| Compound | Space group | Theory | Density of states within about 0.2 eV of the Fermi level [states/eV per atom] |
|---|---|---|---|
| Se$_3$V$_2$ | #12 | r2SCAN meta-GGA | 0.368 |